Relaxed structures from a DFT study of the aqueous cleavage of the Si-O bond of Si(CH3)2(OH)-OSi(OH)3 (a cluster model of a low-k organosilicate) by OH⁻ with N(CH3)4⁺; 3 further explicit waters, its parts already together

They can include metastable forms and fragments. Learned potentials proposed many of the starting structures.

The reactants' complex (6 C, 29 H, 1 N, 9 O and 2 Si atoms, singlet), relaxed in B3LYP-D4 in a continuum of water:
47
pbc="F F F"
C 1.84 1.922 3.296
Si 0.241 1.502 2.442
C -1.23 1.546 3.569
O -0.06 2.575 1.216
O 0.378 -0.02 1.816
Si 1.343 -1.034 0.956
O 1.873 -0.379 -0.399
O 2.596 -1.506 1.95
O 0.439 -2.391 0.761
O 0.774 -3.788 -1.56
C -2.7 0.057 0.134
N -2.442 -0.041 -1.341
C -2.123 -1.462 -1.696
C -3.661 0.402 -2.092
C -1.282 0.837 -1.705
O 4.502 -0.333 -0.867
O 1.42 -1.439 -2.753
O 1.74 2.211 -0.787
H 1.805 2.931 3.738
H 2.68 1.893 2.581
H 2.056 1.201 4.102
H -1.1 0.843 4.407
H -1.371 2.555 3.989
H -2.148 1.269 3.026
H 0.59 2.55 0.466
H 1.057 -3.007 -2.104
H 3.279 -0.841 2.119
H 0.595 -2.941 -0.047
H 1.533 -4.39 -1.562
H -1.796 -0.252 0.666
H -2.943 1.098 0.376
H -3.541 -0.601 0.383
H -2.989 -2.086 -1.444
H -1.913 -1.515 -2.77
H -1.247 -1.776 -1.12
H -4.5 -0.243 -1.806
H -3.459 0.313 -3.166
H -3.872 1.445 -1.828
H -1.124 0.77 -2.788
H -1.52 1.866 -1.414
H -0.395 0.484 -1.17
H 4.848 -1.199 -0.606
H 3.524 -0.38 -0.669
H 2.269 -1.423 -3.219
H 1.599 -1.005 -1.861
H 1.821 1.215 -0.648
H 2.613 2.57 -0.569

The products' complex (6 C, 29 H, 1 N, 9 O and 2 Si atoms, singlet), relaxed in B3LYP-D4 in a continuum of water:
47
pbc="F F F"
C -1.975 1.872 -3.409
Si -0.613 1.533 -2.184
C 0.915 2.53 -2.524
O -1.129 1.928 -0.655
O -1.909 -4.403 -0.367
Si -0.946 -3.045 -0.259
O -1.594 -1.772 -0.965
O 0.514 -3.484 -0.893
O -0.708 -2.875 1.366
O -2.616 -1.371 2.674
C 0.274 0.474 2.509
N 1.639 0.67 1.92
C 2.679 0.4 2.965
C 1.775 2.08 1.43
C 1.825 -0.276 0.772
O 1.959 -1.632 -2.333
O -0.204 -0.068 -2.246
O -2.855 0.045 0.345
H -2.265 2.936 -3.398
H -1.659 1.613 -4.433
H -2.871 1.273 -3.169
H 0.702 3.61 -2.469
H 1.707 2.297 -1.794
H 1.303 2.312 -3.533
H -1.806 1.33 -0.251
H -0.779 -0.76 -1.745
H 1.053 -2.803 -1.364
H -1.402 -2.386 1.87
H -3.438 -1.854 2.844
H 0.142 1.194 3.326
H -0.47 0.641 1.724
H 0.203 -0.551 2.887
H 2.525 1.097 3.797
H 2.567 -0.635 3.307
H 3.668 0.551 2.518
H 2.774 2.201 0.995
H 1.004 2.259 0.674
H 1.644 2.758 2.282
H 2.825 -0.119 0.35
H 1.059 -0.068 0.019
H 1.722 -1.301 1.144
H 1.253 -0.934 -2.332
H 2.704 -1.246 -1.848
H -2.217 -4.633 -1.256
H -2.814 -0.793 1.895
H -2.411 -0.712 -0.181
H -3.754 0.122 -0.007

An intermediate (6 C, 29 H, 1 N, 9 O and 2 Si atoms, singlet), relaxed in B3LYP-D4 in a continuum of water:
47
pbc="F F F"
C 1.44 2.224 0.793
Si 0.221 1.15 1.747
C -0.077 1.475 3.585
O -1.218 2.34 1.294
O -0.687 -0.016 0.908
Si -2.191 -0.615 0.955
O -2.686 -1.178 -0.499
O -2.257 -1.904 1.963
O -3.188 0.595 1.467
O 1.413 -0.2 2.068
C 1.77 -1.976 -3.365
N 1.321 -1.375 -2.068
C 0.288 -0.32 -2.334
C 0.731 -2.444 -1.197
C 2.495 -0.759 -1.369
O -1.472 2.708 -1.299
O 0.148 -2.258 3.137
O -3.046 0.77 -2.332
H 1.271 3.295 0.988
H 2.491 1.987 1.02
H 1.291 2.067 -0.288
H 0.821 1.283 4.194
H -0.862 0.785 3.942
H -0.427 2.498 3.793
H -1.142 3.193 1.745
H -2.857 -0.49 -1.195
H -1.412 -2.079 2.462
H -2.642 1.432 1.504
H 2.17 0.096 2.591
H 2.525 -2.741 -3.15
H 2.196 -1.181 -3.988
H 0.901 -2.425 -3.86
H 0.742 0.462 -2.954
H -0.554 -0.784 -2.86
H -0.044 0.088 -1.374
H 1.497 -3.208 -1.019
H 0.416 -1.986 -0.254
H -0.131 -2.879 -1.717
H 2.154 -0.346 -0.414
H 3.246 -1.539 -1.2
H 2.903 0.034 -2.007
H -1.359 2.576 -0.305
H -0.579 2.622 -1.664
H 0.142 -2.13 4.097
H 0.665 -1.475 2.768
H -3.948 1.124 -2.337
H -2.48 1.505 -1.969
